one Ca atom on suspended single-layer 1T-PtS₂ with a closest-spaced pair of V_S, one per face, as adsorbed
functional: r2SCAN+rVV10
remark: this method missed its lab check
distance from the sheet's mid-plane: 1.99 Å